Computed values

- orthorhombic Ga3AlN3P (Ima2): PBEsol formation energy -0.51 eV/atom
- hexagonal CoNiPt2 (P-6m2): MACE-MPA-0 (machine-learned potential) formation energy -0.03 eV/atom